Simulation summary

| formula | space group | method | result |
|---|---|---|---|
| C₁₆H₃₂N₂O₉ | C2, #5 | r2SCAN+rVV10 | Vzz at the N nucleus -10.5 ×10²¹ V/m²; η of the EFG at N 0.02; absolute value of the nuclear quadrupole coupling constant of nitrogen 5.19 MHz; highest zero-field quadrupole resonance frequency of the N nuclei 3.92 MHz |
| LaN₂Rh₂Sr | P4̄m2, #115 | DFT-r2SCAN | unscreened Drude ħω_p 4.69 eV; lowest principal unscreened plasma frequency 1.00 eV; lowest plasmon energy 12.16 eV; total solar absorptance of an opaque surface 47 %; visible light transmission (VLT) through a 10 nm film 36 %; bandwidth of hyperbolic dispersion 0.25 eV |
| Cl₆In₃NaTl₂ | C2/m, #12 | r2SCAN+rVV10 | electron band mass 0.46 m0 |
| As₂Ba₂Mg | P2₁/c, #14 | r2SCAN+rVV10 | V/N 31.7 Å3/atom |
| Mg₂Pt₃Zn₂ | C2/m, #12 | DFT-r2SCAN | V/N 16.2 Å3/atom |
| Br₆MgRbSc | P3̄1c, #163 | r2SCAN+rVV10 | in-plane electron effective mass m*ab 17 m0 |
| Pt₂Sc₂Sr | I4/mmm, #139 | DFT-r2SCAN | enthalpy of formation -1.07 eV/atom |
| MgIrBr6 | C2/m | r2SCAN+rVV10 | 5d-projected electron count per Ir site in the occupied bands 7.4; barycentre of the filled part of the Ir 5d band referenced to the valence band edge Ev -2.90 eV; 4p-projected electron count per Br site in the occupied bands 5.3; barycentre of the filled part of the Br 4p band referenced to the valence band edge Ev -2.27 eV |